Computed values

Task: estimate the r²SCAN result for an O atom (bonded to 1 In, 2 Ga and 1 Zn; 3.58 Å from the defect) at an O vacancy (charge 0; the missing O was bonded to 1 In, 2 Ga and 1 Zn; nearest metals Ga at 1.5 Å, Zn at 1.7 Å, Ga at 2.4 Å, In at 2.5 Å and In at 3.5 Å) in InGaZnO4 (amorphous, quench rate = 270 K/ps) (remark: such values missed their lab check; a learned potential made the glass).
Answer: ¹⁷O quadrupole coupling constant (C_Q) -2.26 MHz and η_Q 0.07